Computed values

Crystal; Case; Method; Remark; Work of cleaving inside the CoSi, leaving its interfacial layer attached [J/m²]
coincidence interface of B20 CoSi(001) with Ru(0001); domain matching at 5:15 surface unit cells, 11.6° twist, Ru carrying strains of 2.5% and -1.4%; RPBE; "not checked against measurements; an idealized interface; the interface was relaxed in a higher electronic state; its electronic or magnetic state is unsure"; 2.93